superlattice of alternating rutile TiO$_{2}$ and HfO$_{2}$ layers in the (100) orientation, 3 and 3 cation planes in turn, stress-free, space group P2, the ideal rutile cell's axes, single domain at 0 K and fixed strain by r2SCAN+rVV10 with PBEsol's Born charges and ε∞ (remark: this method missed its lab check; the cell is polar, so this may be a frozen ferroelectric's response; undoped rutile TiO2 comes out much too soft) -> out-of-plane ε$_{r}$ between E = ±1 MV/cm 36.5, induced polarization P$_{ind}$ (1 MV/cm, E ⊥ layers) 3.14 μC/cm², energy-storage density W at E = 1 MV/cm (E ⊥ layers) 1.57 J/cm³
Si-doped rutile TiO$_{2}$ (1 Si replacing Ti in 8 formula units), (110) film at +2% biaxial strain, space group C2, the ideal rutile cell's axes a ≤ b, single domain at 0 K and fixed strain by r2SCAN+rVV10 with PBEsol's Born charges and ε∞ (remark: this method missed its lab check; functionals disagree on how polar it is; for one orientation of the dopants; seems to include a switch that may be irreversible; the cell is polar, so this may be a frozen ferroelectric's response; undoped rutile TiO2 comes out much too soft) -> out-of-plane dielectric constant between fields of ±1 MV/cm 199, P$_{ind}$ normal to the film (E = 1 MV/cm) 17.51 μC/cm², stored energy density U (E = 1 MV/cm, out of plane) 5.71 J/cm³
Zr-doped rutile TiO$_{2}$ (1 Zr replacing Ti in 8 formula units), film orientation: (101), in-plane lattice: clamped to RuO$_{2}$, space group: P$\bar{1}$, axes: ideal rutile cell, single domain, temperature: 0 K, fixed strain by PBEsol (remark: the same calculation in r2SCAN+rVV10 missed its lab check; functionals disagree on whether it's polar; for one orientation of the dopants; undoped rutile TiO2 comes out much too soft) -> out-of-plane dielectric constant between fields of ±1 MV/cm 316, P$_{ind}$ normal to the film (E = 1 MV/cm) 27.87 μC/cm², stored energy density U (E = 1 MV/cm, out of plane) 8.45 J/cm³
rutile cell of 8 TiO$_{2}$ formula units with substitution of 1 Al for Ti and 1 F for O, pseudomorphic (101) film on RuO$_{2}$, lowest-energy arrangement identified, space group P1, parent rutile axes, single-domain constant-strain response at 0 K by r2SCAN+rVV10 with PBEsol's Born charges and ε∞ (remark: this method missed its lab check; for one orientation of the dopants; undoped rutile TiO2 comes out much too soft) -> out-of-plane dielectric constant between fields of ±1 MV/cm 92.9, induced OOP polarization at 1 MV/cm (dielectrically stiffer sense) 8.13 μC/cm², volumetric energy storage density (ESD) at 1 MV/cm across the film thickness in the stiffer bias polarity 4.00 J/cm³
Al/Ta co-substituted rutile TiO$_{2}$ (1 Al and 1 Ta per 8 f.u., each replacing one Ti), single-domain epitaxial (001) film at 0 K, biaxial strain of +2%, fixed cell, most stable of the arrangements tested, Cm phase, ideal rutile frame with a ≤ b by PBEsol (remark: the same calculation in r2SCAN+rVV10 missed its lab check; the cell is polar, so this may be a frozen ferroelectric's response; undoped rutile TiO2 comes out much too soft) -> out-of-plane dielectric constant between fields of ±1 MV/cm 111, induced OOP polarization at 1 MV/cm (dielectrically stiffer sense) 9.29 μC/cm², volumetric energy storage density (ESD) at 1 MV/cm across the film thickness in the stiffer bias polarity 4.55 J/cm³
perovskite-phase SrTiO$_{3}$ with Sn occupying 7 of the Ti sites in 8 formula units, single stress-free SQS, space group P$\bar{1}$, pseudocubic axes a ≤ b ≤ c, single-domain response at 0 K and constant strain by r2SCAN+rVV10 with PBEsol's Born charges and ε∞ (remark: not checked against measurements; omits the quantum motion that keeps real SrTiO3 non-polar) -> effective k value along a over ±1 MV/cm 20.6, electric-field-induced polarisation in the a direction at 1 MV/cm 1.74 μC/cm², stored energy density ∫E dP from 0 to 1 MV/cm along a 0.87 J/cm³
Zr-doped rutile TiO$_{2}$ (1 Zr replacing Ti in 8 formula units), (110) film at +2% biaxial strain, space group Cm, the ideal rutile cell's axes a ≤ b, single domain at 0 K and fixed strain by PBEsol (remark: the same calculation in r2SCAN+rVV10 missed its lab check; functionals disagree on how polar it is; for one orientation of the dopants; the cell is polar, so this may be a frozen ferroelectric's response; undoped rutile TiO2 comes out much too soft) -> out-of-plane dielectric constant between fields of ±1 MV/cm 96.2, P$_{ind}$ normal to the film (E = 1 MV/cm) 8.43 μC/cm², stored energy density U (E = 1 MV/cm, out of plane) 4.14 J/cm³
rutile TiO2 with 2 Y for Ti and 1 O vacancy in 8 formula units, lowest arrangement found, (101) film clamped to the lattice of SnO2, space group P1, the ideal rutile cell's axes, single domain at 0 K and fixed strain by PBEsol (remark: the same calculation in r2SCAN+rVV10 missed its lab check; undoped rutile TiO2 comes out much too soft) -> out-of-plane dielectric constant between fields of ±1 MV/cm 40.1, induced OOP polarization at 1 MV/cm (dielectrically stiffer sense) 3.45 μC/cm², volumetric energy storage density (ESD) at 1 MV/cm across the film thickness in the stiffer bias polarity 1.71 J/cm³